{"formula": "Y₂Cu₂Ag", "sg": "No. 65", "xc": "DFT-r2SCAN", "formation energy [eV/atom]": -0.3}
{"formula": "double perovskite Sr₂CeIrO₆", "xc": "DFT-r2SCAN", "formation energy [eV/atom]": -2.6}
{"formula": "NbCu₃", "sg": "No. 59", "xc": "DFT-r2SCAN", "formation energy [eV/atom]": 0.1}
{"formula": "wurtzite zinc selenide", "sg": "No. 186", "xc": "DFT-r2SCAN", "formation energy [eV/atom]": -0.8, "experiment": "ZnSe (F-43m): formation enthalpy -164.54 kJ/mol, or -0.85267 eV/atom (298 K)"}